Calculated properties

Calculations on monoclinic Gd$_3$CI$_3$ (001) in P2$_1$/m (terminated by 2 I over Gd) with r2SCAN+rVV10 yield a local moment on the gadolinium atoms nearest the surface of 7.02 Bohr magnetons.

Calculations on tetragonal In$_5$CoLa (100) in P4/mmm (terminated by 3 In over LaCoIn$_2$) with r²SCAN yield a work function of 4.27 eV.

With HSE, we obtain for trigonal RuBiSbO$_6$ (0001) in P$\bar{3}$1c (terminated by a half layer of Bi over 3 O, from the bulk band edges) an ionisation energy of 5.03 eV.

With r²SCAN, we obtain for delafossite AgYbO$_2$ (01$\bar{1}$5) (terminated by a half layer of Ag over O) a filled surface-state level above E$_v$ of 0.14 eV and a mean tensile surface stress (τ$_{11}$ + τ$_{22}$)/2 of 0.6 N/m.